crystal  symmetry  functional  remark  result
NiAu5Ga2Bi2  P3m1, No. 156  r2SCAN meta-GGA  doubtful: it includes the strain energy of another functional's geometry  energy of formation 0.02 eV/atom
Pb2Cd2S3Se  R3m, No. 160  DFT (PBEsol)  -  mean electron mass 0.22 m_e